Simulation summary

Task: estimate the B3LYP result for tetragonal PZT 50/50 in No. 99.
Answer: theoretical minimum direct energy gap 4.538 eV

Task: estimate the MACE-MPA-0 (machine-learned potential) result for Ag3Zn3SnGe in Pm.
Answer: ΔHf 0.07 eV/atom

In the lab, unstrained MnAs (NiAs type, P63/mmc) shows an ordered moment of 3.5 μB (powder, for Mn, 130 K, magnetic form factor extrapolated to zero scattering vector, neutron diffraction).
Q: What does optB88-vdW give for hexagonal manganese arsenide in No. 194 (lattice fixed to that of MnSb)?
A: The near-Fermi-level density of states (DOS, window half-width ≈ 0.2 eV) is 0.520 states/eV per atom, the mean Fermi speed is 4.938 10⁵ m/s, the spin polarisation of the electronic states near the Fermi level is 13.66 % and the largest on-site spin moment is 3.528 μ_B.

Experimentally, FeCl2 (hexagonal, R-3m) has an ordered moment of 4.4 μB (for Fe, neutron diffraction).
Task: estimate the r²SCAN+rVV10 result for 1T-FeCl2 in P-3m1 (started as C2/m).
Answer: near-Fermi-level density of states (DOS, window half-width ≈ 0.2 eV) 0.698 states/eV per atom, mean Fermi speed 1.665 10⁵ m/s, spin polarisation of the electronic states near the Fermi level -100 % and largest on-site spin moment 3.608 μ_B